HSE06 run on CuAu-I Ga0.5Al0.5As, point defect Mg_Al, an ordered alloy, with the pure elements as reservoirs (remark: not checked against measurements) finished: formation energy with Fermi level in mid gap = 0.43 eV, most stable charge with Fermi level in mid gap = -1 e, formation energy with Fermi level at valence band top (charge -1) = 1.35 eV
HSE06 run on normal spinel MgAl2O4, point defect Li_Mg, with the pure elements as reservoirs (remark: a lower state may be missing; not checked against measurements) finished: formation energy with Fermi level in mid gap = 1.76 eV, most stable charge with Fermi level in mid gap = -1 e, formation energy with Fermi level at valence band top (charge +1) = 4.37 eV, formation energy with Fermi level at valence band top (charge 0) = 4.40 eV, formation energy with Fermi level at valence band top (charge -1) = 5.35 eV
HSE06 run on zinc-blende ZnTe, point defect Si_Te, with the pure elements as reservoirs (remark: not checked against measurements) finished: formation energy with Fermi level in mid gap = 3.09 eV, most stable charge with Fermi level in mid gap = -2 e, formation energy with Fermi level at valence band top (charge 0) = 3.83 eV, formation energy with Fermi level at valence band top (charge -1) = 4.28 eV, formation energy with Fermi level at valence band top (charge -2) = 5.41 eV
r²SCAN with HSE06 band edges run on triclinic ordered Hf0.5Zr0.5O2 (P-1), point defect B_i, an ordered alloy, with the pure elements as reservoirs (remark: a lower state may be missing; not checked against measurements) finished: formation energy with Fermi level in mid gap = -0.12 eV, most stable charge with Fermi level in mid gap = 3 e
r²SCAN with HSE06 band edges run on zinc-blende GeSi (F-43m), Co on Si's site, with the pure elements as reservoirs (remark: not checked against measurements) finished: formation energy with Fermi level in mid gap = 1.76 eV, most stable charge with Fermi level in mid gap = -1 e
rev-vdW-DF2 with HSE06 band edges run on cuprite Cu2O, point defect Cd_Cu, with the pure elements as reservoirs (remark: not converged with the cell's size; not checked against measurements) finished: formation energy with Fermi level in mid gap = 0.58 eV, most stable charge with Fermi level in mid gap = 1 e
r²SCAN with HSE06 band edges run on beta-MoSi2 (P6222), Cl on Si's site, with the pure elements as reservoirs (remark: an unsure finite-size correction; not checked against measurements) finished: formation energy with Fermi level in mid gap = 4.36 eV, most stable charge with Fermi level in mid gap = -1 e
rev-vdW-DF2 with HSE06 band edges run on tungstenite (WS2) (P63/mmc), point defect H_S, with the pure elements as reservoirs (remark: not checked against measurements) finished: formation energy with Fermi level in mid gap = 3.05 eV, most stable charge with Fermi level in mid gap = 0.00 e
r²SCAN with HSE06 band edges run on cubic BAs (F-43m), Fe on B's site, with the pure elements as reservoirs (remark: not checked against measurements) finished: formation energy with Fermi level in mid gap = 2.73 eV, most stable charge with Fermi level in mid gap = 0.00 e
rev-vdW-DF2 with HSE06 band edges run on 2H-MoTe2 (P63/mmc), point defect As_Te, with the pure elements as reservoirs (remark: not checked against measurements) finished: formation energy with Fermi level in mid gap = 0.51 eV, most stable charge with Fermi level in mid gap = -1 e
HSE06 run on 3C-SiC, point defect Fe_Si, with the pure elements as reservoirs (remark: a hybrid suits this metal reservoir poorly; not checked against measurements) finished: formation energy with Fermi level in mid gap = 3.77 eV, most stable charge with Fermi level in mid gap = -1 e, formation energy with Fermi level at valence band top (charge +2) = 3.20 eV, formation energy with Fermi level at valence band top (charge +1) = 3.30 eV, formation energy with Fermi level at valence band top (charge 0) = 3.88 eV, formation energy with Fermi level at valence band top (charge -1) = 4.89 eV
rev-vdW-DF2 with HSE06 band edges run on zinc-blende InSb, point defect Fe_In, with the pure elements as reservoirs (remark: an unsure finite-size correction; not checked against measurements) finished: formation energy with Fermi level in mid gap = 1.63 eV, most stable charge with Fermi level in mid gap = 0.00 e
r²SCAN+rVV10 with HSE06 band edges run on 2H-WSe2 (P63/mmc), point defect Ge_Se, with the pure elements as reservoirs (remark: not checked against measurements) finished: formation energy with Fermi level in mid gap = 2.88 eV, most stable charge with Fermi level in mid gap = -1 e
r²SCAN with HSE06 band edges run on cubic perovskite SrTiO3, point defect Mo_Sr, with the pure elements as reservoirs (remark: not checked against measurements) finished: formation energy with Fermi level in mid gap = 2.62 eV, most stable charge with Fermi level in mid gap = 4 e
HSE06 run on rutile TiO2, point defect Be_Ti, with the pure elements as reservoirs (remark: a hybrid suits this metal reservoir poorly; not checked against measurements) finished: formation energy with Fermi level in mid gap = 4.92 eV, most stable charge with Fermi level in mid gap = -2 e, formation energy with Fermi level at valence band top (charge +2) = 4.11 eV, formation energy with Fermi level at valence band top (charge -2) = 8.33 eV
r²SCAN with HSE06 band edges run on ferroelectric LiNbO3 (R3c), Ni on Li's site, with the pure elements as reservoirs (remark: not checked against measurements) finished: formation energy with Fermi level in mid gap = 1.63 eV, most stable charge with Fermi level in mid gap = 1 e
r²SCAN with HSE06 band edges run on alpha-Si3N4, point defect Pb_Si, on the 6c site with 4 N neighbours at a mean 1.74 Å, with the pure elements as reservoirs (remark: not converged with the cell's size; not checked against measurements) finished: formation energy with Fermi level in mid gap = 7.07 eV, most stable charge with Fermi level in mid gap = 0.00 e
HSE06 run on tetragonal HfO2 (P42/nmc), point defect Al_Hf, with the pure elements as reservoirs (remark: a hybrid suits this metal reservoir poorly; not checked against measurements) finished: formation energy with Fermi level in mid gap = 2.76 eV, most stable charge with Fermi level in mid gap = -1 e, formation energy with Fermi level at valence band top (charge +1) = 2.90 eV, formation energy with Fermi level at valence band top (charge -1) = 5.92 eV
r²SCAN+rVV10 with HSE06 band edges run on rhombohedral Sb2Te3, point defect O_i, with the pure elements as reservoirs (remark: an unsure finite-size correction; a lower state may be missing; not checked against measurements) finished: formation energy with Fermi level in mid gap = -1.04 eV, most stable charge with Fermi level in mid gap = -2 e
rev-vdW-DF2 with HSE06 band edges run on cubic Sc2O3 (Ia-3), interstitial P, with the pure elements as reservoirs (remark: a lower state may be missing; an unsure finite-size correction; not checked against measurements) finished: formation energy with Fermi level in mid gap = 3.69 eV, most stable charge with Fermi level in mid gap = 3 e
rev-vdW-DF2 with HSE06 band edges run on ZrO2 (Pca21), Sn on Zr's site, with the pure elements as reservoirs (remark: not checked against measurements) finished: formation energy with Fermi level in mid gap = 5.92 eV, most stable charge with Fermi level in mid gap = 0.00 e
HSE06 run on wurtzite AlN (P63mc), point defect As_N, with the pure elements as reservoirs (remark: not checked against measurements) finished: formation energy with Fermi level in mid gap = 5.40 eV, most stable charge with Fermi level in mid gap = 0.00 e, formation energy with Fermi level at valence band top (charge +3) = 3.12 eV, formation energy with Fermi level at valence band top (charge +2) = 3.61 eV, formation energy with Fermi level at valence band top (charge +1) = 4.15 eV, formation energy with Fermi level at valence band top (charge 0) = 5.40 eV
r²SCAN with HSE06 band edges run on diamond-cubic Ge, point defect Te_Ge, with the pure elements as reservoirs (remark: an unsure finite-size correction; not checked against measurements) finished: formation energy with Fermi level in mid gap = 1.83 eV, most stable charge with Fermi level in mid gap = 2 e
r²SCAN with HSE06 band edges run on β-Ga2O3 (C2/m), interstitial C, with the pure elements as reservoirs (remark: a lower state may be missing; an unsure finite-size correction; not checked against measurements) finished: formation energy with Fermi level in mid gap = 2.91 eV, most stable charge with Fermi level in mid gap = 4 e
rev-vdW-DF2 with HSE06 band edges run on monoclinic As2Se3 (C2/m), point defect Sn_Se, on the 4i site with 3 As neighbours at a mean 2.64 Å, with the pure elements as reservoirs (remark: not checked against measurements) finished: formation energy with Fermi level in mid gap = 1.12 eV, most stable charge with Fermi level in mid gap = 0.00 e
r²SCAN with HSE06 band edges run on B3 AlAs, point defect I_As, with the pure elements as reservoirs (remark: not converged with the cell's size; not checked against measurements) finished: formation energy with Fermi level in mid gap = 1.95 eV, most stable charge with Fermi level in mid gap = 2 e
r²SCAN+rVV10 with HSE06 band edges + a polaron self-interaction correction run on wurtzite CdSe (P63mc), Cu on Cd's site, with the pure elements as reservoirs (remark: not checked against measurements) finished: formation energy with Fermi level in mid gap = 1.57 eV, most stable charge with Fermi level in mid gap = 0.00 e
r²SCAN+rVV10 with HSE06 band edges run on rhombohedral Bi2Te3 (R-3m), interstitial As, with the pure elements as reservoirs (remark: a lower state may be missing; not checked against measurements) finished: formation energy with Fermi level in mid gap = 1.68 eV, most stable charge with Fermi level in mid gap = 3 e
HSE06 run on YAl3N4 (Cm), Sb on Al's site, an ordered alloy, on the 2a site with 4 N neighbours at a mean 1.96 Å, with the pure elements as reservoirs (remark: not checked against measurements) finished: formation energy with Fermi level in mid gap = 4.61 eV, most stable charge with Fermi level in mid gap = 2 e, formation energy with Fermi level at valence band top (charge +2) = 0.86 eV, formation energy with Fermi level at valence band top (charge 0) = 4.70 eV, formation energy with Fermi level at valence band top (charge -2) = 10.41 eV
r²SCAN with HSE06 band edges run on anosovite-type Ta3N5, point defect H_N, on the 8f site with 3 Ta neighbours at a mean 2.01 Å, with the pure elements as reservoirs (remark: not checked against measurements) finished: formation energy with Fermi level in mid gap = 0.55 eV, most stable charge with Fermi level in mid gap = 2 e
rev-vdW-DF2 with HSE06 band edges run on rhombohedral BaTiO3 (R3m), point defect Hf_Ba, with the pure elements as reservoirs (remark: not checked against measurements) finished: formation energy with Fermi level in mid gap = -0.47 eV, most stable charge with Fermi level in mid gap = 2 e
HSE06 run on zinc-blende InAs (F-43m), N on As's site, with the pure elements as reservoirs (remark: not checked against measurements) finished: formation energy with Fermi level in mid gap = 1.91 eV, most stable charge with Fermi level in mid gap = 0.00 e, formation energy with Fermi level at valence band top (charge 0) = 1.91 eV